1. H-saturated Si(100)-(2×1) dimer surface, one H per dimer atom, reaction Si-H* + Zr(NMe2)4 → Si-Zr(NMe2)3* + HNMe2 (ligand exchange on a hydrogen-ended surface), 1.18 nm² supercell: r2SCAN+rVV10 (remark: not checked against measurements) precursor-state adsorption energy before reaction (negative = bound) -0.67 eV, ΔE<sub>rxn</sub> from the separated reactants to the separated products -0.23 eV, pre-desorption reaction energy, from separated reactants to adsorbed products -0.75 eV, energy cost of desorbing the gaseous product from the surface 0.52 eV
2. amorphous HfO<sub>2</sub> with a surface OH concentration of 6.7 per nm², reaction O-H* + Hf(NMe2)4 → O-Hf(NMe2)3* + HNMe2 (first ligand exchange), 1.19 nm² supercell: r2SCAN+rVV10 (remark: not checked against measurements; one patch of a glass that a learned potential made) precursor-state adsorption energy before reaction (negative = bound) -2.19 eV, ΔE<sub>rxn</sub> from the separated reactants to the separated products -2.08 eV, reaction energy for the lowest-energy site found, between separated reactants and separated products -2.44 eV, pre-desorption reaction energy, from separated reactants to adsorbed products -3.17 eV, energy cost of desorbing the gaseous product from the surface 1.08 eV
3. (0001)-oriented α-quartz (SiO<sub>2</sub>) with 9.7 × 10¹⁴ geminal surface hydroxyls per cm², etch step (*O)2SiF2 + HBr(g) → (*O)SiBrF2 + *OH (HBr breaking the Si-O back bond), cell area 1.44 nm²: HSE06-D3(BJ)//r2SCAN+rVV10 with a CCSD(T) cluster correction (remark: not checked against measurements) adsorption energy of the pre-reaction complex (negative if exothermic) -0.51 eV, ΔE<sub>rxn</sub> from isolated reactants to product 0.80 eV
4. hydrogen-passivated Si<sub>0.5</sub>Ge<sub>0.5</sub>(100)-2×1 surface with a single H bonded to every dimer atom, etch step (*Ge)2(*GeH)SiH + H2O(g) → (*Ge)(*GeH)SiH(OH) + *GeH (H2O breaking the Si-Ge back bond), attack on the 2.39 Å bond of the Si with pre-reaction bonds to H (1.49 Å) and Ge (2.38, 2.39, 2.45 Å), in a cell of 1.22 nm²: r2SCAN+rVV10 (remark: not checked against measurements; one random arrangement of the alloy) adsorption energy of the pre-reaction complex (negative if exothermic) -0.25 eV, ΔE<sub>rxn</sub> from isolated reactants to product -0.06 eV, ΔE<sub>r</sub> for the best of the sites examined (separated reactants to product) -0.12 eV
5. bare cubic TaN(100), distorted, etch step *NH + HCl(g) → Cl (on 1 Ta) + *NH-H (HCl splitting its H-Cl bond; once the site has reacted with 1 HCl), 1.54 nm² supercell: RPBE//r2SCAN+rVV10 (remark: not checked against measurements; its electronic state is in doubt; the ideal slab's distortion is peculiar to this cell) adsorption energy of the unreacted molecule (negative = exothermic) 0.18 eV, reaction energy referenced to the separated reactants -1.72 eV
6. β-Si3N4(0001) with 6.0 OH and 6.0 NH per nm², etch step (*N)2(*NH)Si(OH) + HCl(g) → (*N)(*NH)SiCl(OH) + *NH (HCl breaking the Si-N back bond (to *N)), 1.50 nm² cell: HSE06-D3(BJ)//r2SCAN+rVV10 with a ωB97M-V cluster correction (remark: not checked against measurements; the surface is metastable, as it has a lower form) adsorption energy of the pre-reaction complex (negative if exothermic) -0.34 eV, ΔE<sub>rxn</sub> from isolated reactants to product 0.48 eV
7. clean monoclinic ZrO<sub>2</sub>(-111) surface, etch step CHF3(g) → CHF2 (on 1 O and 1 Zr) + F (on 2 Zr) (CHF3 breaking its C-F bond), 1.33 nm² supercell: r2SCAN+rVV10 (remark: not checked against measurements) adsorption energy of the unreacted molecule (negative = exothermic) -0.73 eV, reaction energy referenced to the separated reactants -2.46 eV
8. otherwise H-passivated 4H-SiC(000-1) surface with bilayer-high steps, reaction SiH3CH3(g) → SiH2CH3* + H* (dissociative adsorption; SiH2CH3 goes to the C atom and H to the Si atom) at an atom of a step's edge and a top atom bonded to it (bare Si and bare C), 2.62 nm² supercell: rev-vdW-DF2//r2SCAN+rVV10 (remark: not checked against measurements) precursor-state adsorption energy before reaction (negative = bound) -0.45 eV, energy of reaction, from isolated reactants to product -2.99 eV
9. otherwise Cl-terminated Ge(001)-(2×1), reaction PH3(g) → PH2* + H* (dissociative adsorption) at the two atoms of one dimer (bare Ge and bare Ge), 2.56 nm² supercell: HSE06-D3(BJ)//r2SCAN+rVV10 with a ωB97M-V cluster correction (remark: not checked against measurements) precursor-state adsorption energy before reaction (negative = bound) -1.52 eV, energy of reaction, from isolated reactants to product -1.81 eV
10. HfF<sub>4</sub> in the amorphous phase, ligand transfer F* + SiHCl(CH3)2 → Cl* + SiHF(CH3)2, which hands Cl to a top Hf atom (originally bonded to 6 F), 1.39 nm² supercell: HSE06-D3(BJ)//r2SCAN+rVV10 (remark: not checked against measurements; one site of one small amorphous model) adsorption energy of the unreacted molecule (negative = exothermic) -0.84 eV, ΔE<sub>rxn</sub> (separated reactants → separated products) -0.20 eV, energy of the adsorbed product state with respect to the separated reactants -0.99 eV, desorption energy of the gaseous reaction product 0.79 eV
11. clean AlN(11-20), reaction SiH4(g) → SiH3* + H* (dissociative adsorption; SiH3 goes to the N atom and H to the Al atom) at two bonded surface atoms (bare Al and bare N), 1.07 nm² cell: ωB97M-V//r2SCAN+rVV10 (remark: not checked against measurements) precursor-state adsorption energy before reaction (negative = bound) -0.77 eV, energy of reaction, from isolated reactants to product -1.78 eV
12. diamond (111) face with all other surface sites capped by H atoms, reaction H(g) + CH3* → CH2* + H2(g) (abstraction by a radical) at a surface C atom, H adsorbed on a neighbouring C atom, 0.88 nm² slab cell: HSE06-D3(BJ)//r2SCAN+rVV10 with a CCSD(T) cluster correction (remark: not checked against measurements) precursor-state adsorption energy before reaction (negative = bound) -0.02 eV, ΔE<sub>rxn</sub> from the separated reactants to the separated products -0.18 eV, pre-desorption reaction energy, from separated reactants to adsorbed products -0.24 eV, energy cost of desorbing the gaseous product from the surface 0.05 eV
13. H-covered GaN(000-1), reaction H(g) + H* → H2(g) (abstraction by a radical) at a surface N atom, H on three top atoms in four, 1.05 nm² cell: rev-vdW-DF2//r2SCAN+rVV10 (remark: not checked against measurements) precursor-state adsorption energy before reaction (negative = bound) -0.11 eV, ΔE<sub>rxn</sub> from the separated reactants to the separated products -0.05 eV, pre-desorption reaction energy, from separated reactants to adsorbed products -0.13 eV, energy cost of desorbing the gaseous product from the surface 0.08 eV
14. adsorbate-free anatase TiO<sub>2</sub>(101), etch step *Ti + *OH + HBr(g) → *Ti-Br + H2O(g) (HBr turning OH into H2O; once the site has reacted with 1 HBr), cell area 1.16 nm²: r2SCAN+rVV10 (remark: not checked against measurements) adsorption energy of the pre-reaction complex (negative if exothermic) -0.77 eV, ΔE (separated reactants → separated products) 0.08 eV, energy change on forming the adsorbed products from the separated reactants -0.73 eV, energy required to desorb the volatile reaction product 0.82 eV
15. fluorinated β-Ga2O3(010), with 11.6 F per nm², ligand transfer F* + HCOOH → HCOO* + HF, which hands HCOO to a top Ga atom (originally bonded to 3 F and 2 O), 1.37 nm² cell: rev-vdW-DF2//r2SCAN+rVV10 (remark: not checked against measurements; the surface is metastable, as it has a lower form) adsorption energy of the unreacted molecule (negative = exothermic) -1.42 eV, energy of the adsorbed product state with respect to the separated reactants -1.33 eV, net reaction energy including product desorption, relative to the separated reactants, for the lowest-energy surface form found -0.89 eV
16. GaAs(100)-(2×2), ending in As dimers with one H each, etch step *AsH + HBr(g) → Br (on 2 Ga) + *AsH-H (HBr splitting its H-Br bond), 1.28 nm² supercell: RPBE//r2SCAN+rVV10 (remark: not checked against measurements) adsorption energy of the unreacted molecule (negative = exothermic) 0.09 eV, reaction energy referenced to the separated reactants -0.50 eV